HSE06+D3(BJ) gives In2Bi2Se5 [P-3m1, No. 164] a computed VBM–CBM gap of 0.00 eV.
PBEsol gives BaSr3Cu4Sb4 [C2/m] a computed VBM–CBM gap of 0.00 eV.